Compound  Case  Method  Remark  Base-10 logarithm of the per-site net rate in s⁻¹ at 150 °C, assuming no competing reactions  Base-10 logarithm of the per-site net rate in s⁻¹ at 250 °C, assuming no competing reactions  Base-10 logarithm of the per-site net rate in s⁻¹ at 350 °C, assuming no competing reactions
amorphous SiO2 surface bearing 4.1 OH groups per nm²  reaction O-H* + Ru(cymene)(chd) → O-Ru(chd)(cymene·H)* (Ru(cymene)(chd) = (1,3-cyclohexadiene)(p-cymene)ruthenium) at a full inhibitor layer of bis(dimethylamino)dimethylsilane (bound by SiMe2(NMe2)2 + H* → SiC4H12N* + C2H7N; 2.1 per nm²), 1.45 nm² cell, gas at 10 Pa  transition-state theory on rev-vdW-DF2//r²SCAN+rVV10  not checked against measurements; from a constrained structure, not a true saddle; one patch of a glass that a learned potential made; the product can fall back, so it assumes a further step that takes 1 s; the slab has a lower form; with estimated vibrations  -31.5  -28.6  -26.6